According to B3LYP-D4/C-PCM with no outer waters, aqueous [Cu(C4H4O6)(H2O)2]⁻ (roughly seesaw, singlet, ligand bound by 2 alcohol OH, protonated at coordinated alcohol O ×2; ligand, in any protonation state: L-tartrate) has a shortest bond length from Cu to the ligand's alcohol OH of 2.404 Å, a longest bond length from Cu to the ligand's alcohol OH of 2.540 Å and a Cu–O(H2O) bond length of 1.968 Å.